First-principles data

[r²SCAN] Y2Sc5AlN8 (space group P4/mmm): elastic modulus C13 = 114.7 GPa, elastic modulus C33 = 411.3 GPa, elastic modulus C44 = 157.2 GPa, polycrystalline Poisson's ratio ν (Hill average) = 0.203, longitudinal sound velocity v_l (polycrystalline) = 9.184 km s⁻¹, shear sound speed (polycrystalline) = 5.606 km s⁻¹
[DFT-LDA] MoSeTe (space group P-6m2): elastic modulus C13 = 17.82 GPa, elastic modulus C33 = 69.56 GPa, elastic modulus C44 = 26.94 GPa, polycrystalline Poisson's ratio ν (Hill average) = 0.202